Relaxed structures from a DFT study of a neutral Ga atom on Si's site in clean Si(001)-2×1, with its top layer of Sb

They can include metastable forms and reference structures, such as a clean host or a free molecule. Learned potentials proposed many of the starting structures, and made any amorphous part.

A slab (GaH32Sb16Si207, net moment 1 μB), relaxed in r2SCAN+rVV10 with the first 64 atoms held:
256
Lattice="15.3748 0 0 0 15.3748 0 0 0 32.5" pbc="T T F"
H 1.133 1.922 6
H 2.711 1.922 6
H 4.977 1.922 6
H 6.554 1.922 6
H 8.82 1.922 6
H 10.398 1.922 6
H 12.664 1.922 6
H 14.242 1.922 6
H 1.133 5.766 6
H 2.711 5.766 6
H 4.977 5.766 6
H 6.554 5.766 6
H 8.82 5.766 6
H 10.398 5.766 6
H 12.664 5.766 6
H 14.242 5.766 6
H 1.133 9.609 6
H 2.711 9.609 6
H 4.977 9.609 6
H 6.554 9.609 6
H 8.82 9.609 6
H 10.398 9.609 6
H 12.664 9.609 6
H 14.242 9.609 6
H 1.133 13.453 6
H 2.711 13.453 6
H 4.977 13.453 6
H 6.554 13.453 6
H 8.82 13.453 6
H 10.398 13.453 6
H 12.664 13.453 6
H 14.242 13.453 6
Si 0 1.922 6.968
Si 3.844 1.922 6.968
Si 7.687 1.922 6.968
Si 11.531 1.922 6.968
Si 0 5.766 6.968
Si 3.844 5.766 6.968
Si 7.687 5.766 6.968
Si 11.531 5.766 6.968
Si 0 9.609 6.968
Si 3.844 9.609 6.968
Si 7.687 9.609 6.968
Si 11.531 9.609 6.968
Si 0 13.453 6.968
Si 3.844 13.453 6.968
Si 7.687 13.453 6.968
Si 11.531 13.453 6.968
Si 0 0 8.327
Si 3.844 0 8.327
Si 7.687 0 8.327
Si 11.531 0 8.327
Si 0 3.844 8.327
Si 3.844 3.844 8.327
Si 7.687 3.844 8.327
Si 11.531 3.844 8.327
Si 0 7.687 8.327
Si 3.844 7.687 8.327
Si 7.687 7.687 8.327
Si 11.531 7.687 8.327
Si 0 11.531 8.327
Si 3.844 11.531 8.327
Si 7.687 11.531 8.327
Si 11.531 11.531 8.327
Si 1.922 0 9.681
Si 5.766 0 9.687
Si 9.609 0 9.681
Si 13.453 0 9.687
Si 1.922 3.843 9.682
Si 5.766 3.844 9.687
Si 9.609 3.844 9.681
Si 13.453 3.844 9.688
Si 1.922 7.688 9.682
Si 5.766 7.687 9.687
Si 9.609 7.688 9.681
Si 13.453 7.688 9.688
Si 1.922 11.531 9.681
Si 5.766 11.531 9.687
Si 9.609 11.531 9.681
Si 13.453 11.531 9.687
Si 1.922 1.921 11.038
Si 5.766 1.922 11.048
Si 9.609 1.922 11.037
Si 13.453 1.921 11.049
Si 1.922 5.766 11.037
Si 5.766 5.765 11.048
Si 9.609 5.766 11.037
Si 13.453 5.766 11.048
Si 1.922 9.61 11.038
Si 5.766 9.609 11.048
Si 9.609 9.61 11.037
Si 13.453 9.61 11.049
Si 1.923 13.453 11.036
Si 5.766 13.453 11.047
Si 9.608 13.453 11.037
Si 13.452 13.453 11.048
Si 0.007 1.92 12.401
Si 3.838 1.921 12.402
Si 7.693 1.922 12.402
Si 11.524 1.921 12.402
Si 0.007 5.766 12.401
Si 3.838 5.765 12.402
Si 7.693 5.766 12.402
Si 11.524 5.766 12.401
Si 0.007 9.611 12.401
Si 3.838 9.61 12.402
Si 7.694 9.609 12.402
Si 11.524 9.61 12.402
Si 0.007 13.453 12.398
Si 3.839 13.453 12.402
Si 7.693 13.453 12.401
Si 11.523 13.453 12.401
Si 3.836 -0.001 13.762
Si 7.697 -0.001 13.761
Si 11.519 -0.001 13.761
Si 0.01 3.843 13.759
Si 3.835 3.843 13.761
Si 7.697 3.843 13.761
Si 11.52 3.844 13.76
Si 0.01 7.688 13.759
Si 3.835 7.688 13.761
Si 7.697 7.687 13.761
Si 11.52 7.688 13.76
Si 0.011 11.534 13.759
Si 3.836 11.532 13.762
Si 7.697 11.532 13.761
Si 11.519 11.532 13.761
Si 0.011 15.372 13.759
Si 5.767 0 15.102
Si 9.607 0 15.142
Si 1.922 3.843 15.139
Si 5.766 3.844 15.1
Si 9.608 3.844 15.141
Si 13.453 3.843 15.096
Si 1.922 7.688 15.139
Si 5.766 7.687 15.1
Si 9.608 7.687 15.141
Si 13.453 7.688 15.096
Si 1.923 11.534 15.139
Si 5.767 11.531 15.102
Si 9.607 11.531 15.142
Si 13.453 11.535 15.096
Si 1.923 15.372 15.139
Si 13.453 15.371 15.096
Si 13.454 1.918 16.443
Si 13.453 5.766 16.445
Si 13.453 9.613 16.443
Si 1.92 1.919 16.504
Si 5.766 1.922 16.452
Si 9.607 1.922 16.509
Si 1.921 5.766 16.505
Si 5.766 5.765 16.451
Si 9.608 5.766 16.509
Si 1.92 9.613 16.504
Si 5.766 9.608 16.453
Si 9.606 9.609 16.509
Si 1.927 13.453 16.512
Si 5.768 13.453 16.455
Si 9.607 13.453 16.511
Si 13.451 13.453 16.452
Si 3.871 1.92 17.834
Si 7.656 1.929 17.844
Si 11.564 1.919 17.83
Si 15.342 1.92 17.832
Si 3.872 5.766 17.835
Si 7.656 5.766 17.841
Si 11.564 5.766 17.833
Si 15.343 5.766 17.833
Si 3.871 9.612 17.834
Si 7.656 9.602 17.845
Si 11.564 9.612 17.831
Si 15.342 9.612 17.832
Si 3.88 13.453 17.847
Si 7.658 13.453 17.846
Si 11.559 13.452 17.842
Si 15.346 13.453 17.836
Si 3.891 0.005 19.203
Si 7.645 0.005 19.202
Si 11.573 0.003 19.197
Si 15.334 -0.001 19.194
Si 3.882 3.841 19.191
Si 7.643 3.85 19.209
Si 11.577 3.839 19.185
Si 15.329 3.841 19.189
Si 3.881 7.691 19.19
Si 7.642 7.68 19.21
Si 11.576 7.692 19.186
Si 15.329 7.69 19.189
Si 3.891 11.527 19.204
Si 7.645 11.526 19.203
Si 11.572 11.528 19.198
Si 15.334 11.531 19.194
Si 1.923 0.002 20.468
Si 9.61 0.008 20.473
Si 1.916 3.843 20.461
Si 9.622 3.856 20.461
Si 1.915 7.689 20.461
Si 9.621 7.671 20.463
Si 1.922 11.53 20.468
Si 9.609 11.52 20.475
Si 13.455 -0.001 20.637
Si 13.452 3.844 20.633
Si 5.75 3.86 20.641
Si 5.749 7.673 20.64
Si 13.452 7.687 20.633
Si 13.454 11.532 20.638
Si 5.772 0.013 20.654
Si 5.772 11.52 20.654
Si 1.924 1.924 21.792
Si 9.619 1.939 21.794
Si 1.887 5.766 21.784
Si 9.621 5.762 21.798
Si 1.923 9.607 21.792
Si 9.616 9.588 21.797
Si 1.923 13.453 21.792
Si 9.611 13.452 21.789
Si 5.769 1.945 22.05
Si 13.46 1.921 22.027
Si 13.45 5.766 22.029
Si 13.458 9.61 22.029
Si 5.762 13.454 22.039
Si 13.455 13.453 22.034
Si 5.711 5.767 22.053
Si 5.768 9.588 22.051
Si 3.68 5.767 23.241
Si 11.43 5.765 23.242
Si 7.801 13.456 23.244
Si 0.114 1.922 23.252
Si 3.728 1.93 23.261
Si 11.433 1.93 23.252
Si 7.816 1.993 23.263
Si 0.093 5.766 23.251
Ga 7.765 5.782 23.266
Si 7.813 9.542 23.267
Si 0.113 9.609 23.252
Si 3.726 9.602 23.261
Si 11.43 9.598 23.254
Si 0.114 13.453 23.255
Si 3.728 13.454 23.259
Si 11.418 13.451 23.253
Sb 0.447 0.002 24.938
Sb 3.394 0.004 24.94
Sb 8.152 0.021 24.946
Sb 11.089 0.004 24.939
Sb 0.426 3.845 24.936
Sb 3.37 3.854 24.937
Sb 0.425 7.686 24.936
Sb 3.369 7.679 24.938
Sb 0.446 11.53 24.938
Sb 3.393 11.529 24.94
Sb 8.149 11.516 24.946
Sb 11.087 11.526 24.94
Sb 11.164 3.845 24.956
Sb 11.158 7.682 24.957
Sb 8.249 3.815 25.076
Sb 8.241 7.718 25.085
